DFT results

With r²SCAN, we obtain for Cs4SnGeI7Cl5 (No. 1) a mean nearest-neighbour (NN) separation for iodine of 2.818 Å.

Calculations on tetragonal CsAuI3 (No. 139) with PBE (remark: doubtful) yield a mean nearest-neighbour (NN) separation for iodine of 2.693 Å.

Calculations on Cs2Ge2I3Br3 (No. 8) with LDA yield a mean nearest-neighbour (NN) separation for iodine of 2.797 Å.